Calculated properties

Cd4Hg2SeS5 (P3m1), +4.5% biaxial strain in the (11-20) plane by HSEsol (remark: doubtful: the step to a band edge, which was taken from another method's bands, may not hold here) → calculated VBM–CBM gap 0.52 eV
ordered Hf0.25Ti0.75Si (P21/m, no. 11), ε_[100] = -0.75%, uniaxial by PBE → calculated VBM–CBM gap 0.00 eV